{"formula": "Na2Se", "sg": "Fm-3m, #225", "case": "lattice parameters set to Na2S values", "xc": "DFT (PBE)", "remark": "doubtful", "harmonic average of the effective mass of holes over crystal directions [m_0]": 0.760}
{"formula": "Cd3STe2", "sg": "I-4m2, #119", "xc": "DFT (PBEsol)", "harmonic average of the effective mass of holes over crystal directions [m_0]": 0.147}
{"formula": "AlBN2", "sg": "P-4m2, #115", "case": "applied [001]–[100] shear of +3%", "xc": "DFT (PBE)", "harmonic average of the effective mass of holes over crystal directions [m_0]": 1.357}
{"formula": "zinc-blende InP", "sg": "F-43m, #216", "case": "uniaxial [001] strain of -2.25%", "xc": "DFT (PBEsol)", "harmonic average of the effective mass of holes over crystal directions [m_0]": 0.106, "strain energy [meV atom⁻¹]": 2.239, "axial stress under uniaxial loading (tensile positive) [GPa]": -1.212, "experiment": "unstrained InP (F-43m): hole mass = 0.64 m_e"}
{"formula": "antifluorite Li2Se", "sg": "Fm-3m", "case": "at 3 GPa", "xc": "DFT (PBE)", "harmonic average of the effective mass of holes over crystal directions [m_0]": 0.550}
{"formula": "Ga2AlAs2Sb", "sg": "I-4m2, #119", "xc": "r2SCAN meta-GGA", "harmonic average of the effective mass of holes over crystal directions [m_0]": 0.130}
{"formula": "In3BP4", "sg": "P-43m, #215", "xc": "BLYP", "harmonic average of the effective mass of holes over crystal directions [m_0]": 0.525, "formation energy referenced to the F-43m phases of InP and BP [meV atom⁻¹]": 214.3}
{"formula": "InB3N4", "sg": "P-43m, #215", "case": "+0.75% (001) biaxial strain", "xc": "GFN1-xTB (tight binding)", "harmonic average of the effective mass of holes over crystal directions [m_0]": 1.086, "strain energy [meV atom⁻¹]": 1.107, "direction-averaged in-plane stress σip (positive for tension) [GPa]": 2.880}